RuOF4(ads) → RuF4(ads) + O(ads) on Ru(0001) at a H precoverage of 11.8 nm⁻², slab cell with a surface area of 1.02 nm² by harmonic transition-state theory on rev-vdW-DF2 (remark: this method missed its lab check on clean surfaces' barriers; may be too fast, as any rise to the separated fragments isn't counted) → log10 of the forward rate constant in s⁻¹ (200 °C) 9.6, log10 of the forward rate constant in s⁻¹ (300 °C) 10.3, log10 of the forward rate constant in s⁻¹ (400 °C) 10.7, log10 of the reaction probability per collision from the gas (300 °C, if the layer doesn't block it) 0.0
HfZrO4 [Pc], F on O's site next to W on Hf's site, polar orthorhombic phase, Hf and Zr in alternate (001) planes, charge -1, spin 1, on the O site with 2 Hf and 1 Zr at a mean 2.11 Å, about C1 symmetry, nucleus: O with 2 Zr at 2.13 to 2.25 Å, 1 W at 2.15 Å and 1 Hf at 2.21 Å, 2.15 Å from the atom with the most spin by r²SCAN on HSE06 geometries → quadrupole coupling eQVzz/h of ¹⁷O 1.36 MHz, net spin on the atom (in its Voronoi cell) 0.086 electrons